| compound | case | theory | remark | result |
|---|---|---|---|---|
| non-crystalline InGaZnO4 | Zn atom (bonded to 4 O; 3.63 Å from the defect) at interstitial H (charge +1; as a hydroxyl; nearest metals Ga at 2.5 Å, Zn at 2.5 Å, Zn at 2.7 Å, Ga at 2.8 Å and Ga at 3.0 Å) | HSE06 on r2SCAN geometries | such values missed their lab check; a learned potential made the glass; includes a lasting rearrangement of the glass; the sign means little, as η is near 1 | quadrupole coupling C_Q of ⁶⁷Zn -20.2 MHz |
| amorphous Ga-Zn oxide (Ga:Zn = 5:1) | Zn atom (bonded to 5 O at 2.03 to 2.16 Å), defect-free, quenched sample 1 | r²SCAN | such values missed their lab check; a learned potential made the glass | quadrupole coupling C_Q of ⁶⁷Zn 9.4 MHz; field-gradient asymmetry η 0.74 |
| a-In-Zn-O (cation ratio In:Zn = 2:1) | Zn atom (bonded to 4 O; 2.60 Å from the defect) at interstitial H (charge -1; as a hydroxyl; nearest metals In at 2.5 Å, Zn at 2.6 Å, In at 2.7 Å, In at 2.9 Å and In at 2.9 Å) | HSE06 on r2SCAN geometries | such values missed their lab check; a learned potential made the glass; it may ionize in a larger cell; metals trap two of the electrons, and in HSE06 such forms are almost never as stable as charge +1; includes a lasting rearrangement of the glass | quadrupole coupling C_Q of ⁶⁷Zn 24.8 MHz |
| amorphous phase of In-Ga-Zn-O with 1:1:2 cation stoichiometry | Zn atom (bonded to 4 O at 1.93 to 2.08 Å), quenched structure 3, no defects | LAK on r2SCAN geometries | such values missed their lab check; a learned potential made the glass | quadrupole coupling C_Q of ⁶⁷Zn -18.3 MHz |
| a-In-Zn-O (cation ratio In:Zn = 1:1) | Zn atom (bonded to 4 O at 1.93 to 2.10 Å), quenched structure 1, no defects | HSE06 on r2SCAN geometries | such values missed their lab check; a learned potential made the glass | quadrupole coupling C_Q of ⁶⁷Zn 25.4 MHz |
| amorphous In-Ga-Zn oxide (In:Ga:Zn = 1:3:6) | Zn atom (bonded to 4 O; 2.40 Å from the defect) at interstitial H (charge -1; as a hydroxyl; nearest metals Zn at 2.4 Å, Zn at 2.5 Å, Ga at 2.8 Å, Ga at 2.9 Å and Zn at 2.9 Å) | HSE06 on r2SCAN geometries | such values missed their lab check; a learned potential made the glass; it may ionize in a larger cell; metals trap two of the electrons, and in HSE06 such forms are almost never as stable as charge +1 | quadrupole coupling C_Q of ⁶⁷Zn -18.5 MHz |
| amorphous phase of In-Ga-Zn-O with 5:1:3 cation stoichiometry | Zn atom (bonded to 5 O; to 4 O without the defect; 2.87 Å from the defect) at an O vacancy holding one H (charge -1; as H on metal; the missing O was bonded to 1 Ga and 2 Zn; nearest metals In at 1.6 Å, In at 1.8 Å, Zn at 1.9 Å, Zn at 3.5 Å and In at 3.6 Å) | r²SCAN | such values missed their lab check; a learned potential made the glass; it may ionize in a larger cell; metals trap two of the electrons, and in HSE06 such forms are almost never as stable as charge +1 | quadrupole coupling C_Q of ⁶⁷Zn 17.3 MHz; field-gradient asymmetry η 0.55 |
| amorphous phase of In-Ga-Zn-O with 2:2:1 cation stoichiometry | Zn atom (bonded to 5 O; to 4 O without the defect; 3.06 Å from the defect) at interstitial H (charge -1; as H on metal; nearest metals Ga at 1.6 Å, In at 1.9 Å, Ga at 2.7 Å, Zn at 3.1 Å and Ga at 3.2 Å) | LAK on r2SCAN geometries | such values missed their lab check; a learned potential made the glass; usually not the lowest form at this charge | quadrupole coupling C_Q of ⁶⁷Zn 22.9 MHz |